1. interstitial hydrogen in amorphous indium gallium oxide (In:Ga = 2:1), 180-atom sample no. 4: DD-PBE0 + transition-state theory with r2SCAN prefactors (remark: a learned potential made the glass; the activation energy is too high, to judge by measurements) Ea of defect diffusion in charge state +1, 100–400 °C 1.09 eV, log10 of the diffusion prefactor in cm²/s (charge +1, 100 to 400 °C) -2.5
2. interstitial hydrogen in amorphous indium tin oxide (In:Sn = 5:1), mean over samples: r2SCAN + transition-state theory (remark: a learned potential made the glass; the activation energy is too high, to judge by measurements on In-Ga-Zn oxides) Ea of defect diffusion in charge state +1, 100–400 °C 1.31 eV
3. interstitial hydrogen in amorphous indium silicon oxide (In:Si = 14:1), mean over samples: HISS + transition-state theory with r2SCAN prefactors (remark: a learned potential made the glass; the activation energy is too high, to judge by measurements on In-Ga-Zn oxides) Ea of defect diffusion in charge state +1, 100–400 °C 1.31 eV
4. interstitial hydrogen in amorphous indium tungsten oxide (In:W = 14:1), 156-atom sample no. 4: HSE06 (relaxed in HSE06) + transition-state theory with r2SCAN prefactors (remark: a learned potential made the glass; the activation energy is too high, to judge by measurements on In-Ga-Zn oxides) Ea of defect diffusion in charge state +1, 100–400 °C 1.01 eV, log10 of the diffusion prefactor in cm²/s (charge +1, 100 to 400 °C) -2.4
5. interstitial H in amorphous In2O3 (in cells of 150 atoms), mean over samples: HSE06 (relaxed in HSE06) + transition-state theory with r2SCAN prefactors (remark: a learned potential made the glass; the activation energy is too high, to judge by measurements on In-Ga-Zn oxides) Ea of defect diffusion in charge state +1, 100–400 °C 1.26 eV
6. interstitial hydrogen in amorphous indium titanium oxide (In:Ti = 5:1), 155-atom sample no. 3: HISS + transition-state theory with r2SCAN prefactors (remark: a learned potential made the glass; the activation energy is too high, to judge by measurements on In-Ga-Zn oxides) Ea of defect diffusion in charge state +1, 100–400 °C 1.36 eV, log10 of the diffusion prefactor in cm²/s (charge +1, 100 to 400 °C) -1.8
7. interstitial H in amorphous In-Si-Zn oxide (In:Si:Zn = 3:1:2), 145-atom sample no. 1: HSE06 (relaxed in HSE06) + transition-state theory with r2SCAN prefactors (remark: a learned potential made the glass; the activation energy is too high, to judge by measurements on In-Ga-Zn oxides) Ea of defect diffusion in charge state +1, 100–400 °C 1.28 eV, log10 of the diffusion prefactor in cm²/s (charge +1, 100 to 400 °C) -1.5
8. H at an interstitial site in amorphous In-Sn-Zn oxide (In:Sn:Zn = 3:1:2 at. ratio), 145-atom sample no. 3: r2SCAN + transition-state theory (remark: a learned potential made the glass; the activation energy is too high, to judge by measurements on In-Ga-Zn oxides) Ea of defect diffusion in charge state +1, 100–400 °C 1.09 eV, log10 of the diffusion prefactor in cm²/s (charge +1, 100 to 400 °C) -1.5
9. H_i defect in amorphous In-Ga-Sn-Zn oxide (In:Ga:Sn:Zn = 2:1:1:2), 145-atom sample no. 6: r2SCAN + transition-state theory (remark: a learned potential made the glass; the activation energy is too high, to judge by measurements on In-Ga-Zn oxides) Ea of defect diffusion in charge state +1, 100–400 °C 1.49 eV, log10 of the diffusion prefactor in cm²/s (charge +1, 100 to 400 °C) -0.6
10. oxygen vacancy in 1:3:6 amorphous In-Ga-Zn oxide (In:Ga:Zn cation ratio), 154-atom sample no. 8: HISS + transition-state theory with r2SCAN prefactors (remark: a learned potential made the glass; not checked against measurements) Ea of defect diffusion in charge state +2, 100–400 °C 1.01 eV, log10 of the diffusion prefactor in cm²/s (charge +2, 100 to 400 °C) -1.8